Simulation summary

| crystal | case | theory | average length of the bonds undergoing the stretching vibration [Å] |
|---|---|---|---|
| α-cristobalite SiO2(101) surface with 4.9 single silanol groups per nm² | band of the antisymmetric Mo-Cl stretch of Cl bonded to Mo (one mode per cell) at the reacting site before the step O-MoCl4* + N2H4 → O-MoCl3(NHNH2)* + HCl (earlier: MoCl5 binds at O-H and loses Cl as HCl), 1.6 nm² cell | rev-vdW-DF2 | 2.254 |